With DFT (PBEsol), we obtain for Te at the I position in tetragonal CsRbBrI (space group P4/mmm) (25% Te substitution) a lattice constant a of 5.190 Å, a cell length c of 7.239 Å, a mean dopant-site bond length (CN = 6) of 3.656 Å and a ΔV_atom/V_atom of -0.184 %.